First-principles data

LaCuSi2 (space group R-3m) / r²SCAN / mass density: 5.669 g/cm3 / mean nearest-neighbour distance: 2.586 Å / unit cell dimension a: 4.030 Å / c lattice constant: 16.16 Å / ⟨d⟩ from the Cu site to its 6 NNs: 2.416 Å
Ba2LaTaO6 (space group R-3), +2.4% biaxial strain parallel to (10-10), zero out-of-plane strain / r²SCAN / softest optical mode frequency at q = 0 (negative if unstable): 31.40 cm^-1
Ta5Au (space group P2/m) / r²SCAN / average volume per atom: 18 Å³ per atom
Mg6IrRh2Cu3 (space group C2/m) / r2SCAN+SOC / computed Eg: 0.0 eV
TiSnPtS6 (space group R3), -2.4% biaxial strain parallel to (0001) / r2SCAN+D3(BJ) / unit cell dimension a: 5.977 Å / c lattice constant: 17.69 Å / mass density: 5.043 g/cm3 / mean nearest-neighbour distance: 2.401 Å / min. S–1NN distance: 2.383 Å / longest S bond length in the first coordination shell: 2.556 Å
SmTlSe2 (space group R-3m) / r²SCAN / average volume per atom: 30 Å³ per atom
TiHf2S4Se2 (space group P-3m1) / HISS / computed Eg: 1.0 eV
BaTeBr (space group Immm) / PBEsol (remark: without LO-TO splitting) / highest optical phonon frequency at Γ: 173 cm^-1
O (space group Cmcm), at 1.5 GPa / HSE06+D3 (remark: without LO-TO splitting) / highest optical phonon frequency at Γ: 1724 cm^-1
InAl3As2Sb2 (space group R3m), at 3 GPa / HSE06 / softest optical mode frequency at q = 0 (negative if unstable): 41.13 cm^-1
YIrPO (space group P4/nmm) / LDA / computed Eg: 0.0 eV
CdZn3SeS2Te (space group Cm) / PET-OMAD-S (machine-learned potential) / Hill shear modulus: 24.09 GPa / Hill-averaged Young's modulus: 63.50 GPa / maximum zone-centre phonon frequency ω_max of the modelled cell: 288.1 cm^-1 / ΔH_mix relative to CdZn3S3Te (Cm) and CdZn3Se3Te (Cm): 4.498 meV atom⁻¹ / Poisson's ratio (Voigt–Reuss–Hill average): 0.318 / polycrystalline longitudinal sound velocity: 4.191 km/s